Simulation summary

[r2SCAN] RbSnIO6 (P6322), at T = 600 K: median speed of heat-carrying phonons along the lowest-κ direction = 1.3 km/s, median lifetime of the phonons responsible for heat conduction along the hardest heat-flow direction = 5.4 ps
[r2SCAN] lead fluoride sulfate (Pb2(SO4)F2) (C2/c): calculated bandgap = 4.2 eV
[r²SCAN + spin-orbit coupling] Y3GaS6 (Cmc21), holes: thermopower S with 1e+18 carriers/cm³ at 300 K = 562 μV/K, thermopower S with 1e+19 carriers/cm³ at 300 K = 365 μV/K, thermopower S with 1e+20 carriers/cm³ at 300 K = 182 μV/K, thermopower S with 1e+21 carriers/cm³ at 300 K = 80 μV/K
[r2SCAN] C49 TiSi2 (Cmcm) (remark: without LO-TO splitting): highest Γ-point phonon frequency = 474 cm-1